compound; symmetry; case; theory; remark; result; experimental value
CuGaSeS; #24; -; DFT-r2SCAN; the crystal is unstable; reaction energy ΔE_rxn for decomposition releasing Se(s) 0.85 eV per Se atom; -
Te3Se; #12; -; r2SCAN+rVV10; -; "rigidity modulus 9 GPa; elastic modulus (E) 25 GPa"; -
intermetallic FePd4; #87; (121)-oriented surface; DFT-r2SCAN; -; specific surface energy 1.52 J m-2; -
C2ONSF; #29; (403)-oriented surface; r2SCAN+D4; -; specific surface energy 0.13 J m-2; -
Mn2CoSn; Imm2; (100) surface; DFT-r2SCAN; -; specific surface energy 1.30 J m-2; -
LiSiB; #186; -; diffusion Monte Carlo on cohesion (with LDA's fixed nodes); -; diffusion Monte Carlo cohesive energy 4.18 eV atom⁻¹; -
intermetallic DyCuSn; #186; -; DFT-r2SCAN; -; average volume per atom 21.3 Å³/atom; -
D03 triiron silicide; -; (331)-oriented surface; DFT-r2SCAN; -; work function Φ 4.34 eV; -
scheelite SrWO4; I41/a; -; r2SCAN+U; -; formation energy -2.83 eV atom⁻¹; formation enthalpy -393 kcal/mol (298 K)
rubidium sodium lead oxide (RbNaPbO3); #63; -; HSEsol; -; average volume per atom 17.2 Å³/atom; -
rock-salt baria; -; -; DFT-r2SCAN; -; net magnetic moment μ 0.00 μB/atom; -
bismuth nickel oxide (Bi2NiO6); #136; -; DFT-HSE06; -; net magnetic moment μ 0.00 μB/atom; -
ZnIn2GeN4; #121; -; DFT-r2SCAN; -; incompressibility 158 GPa; -
scandium vanadium oxide (ScVO3); #73; -; DFT-HSE06; -; average volume per atom 11.1 Å³/atom; -
lead zinc fluoride (PbZnF6); #148; -; DFT-HSE06; -; calculated minimum direct band gap 4.09 eV; -
iron cobalt silicide (Fe8Co2Si); #12; -; DFT-r2SCAN; -; "rigidity modulus 82 GPa; elastic modulus (E) 214 GPa"; -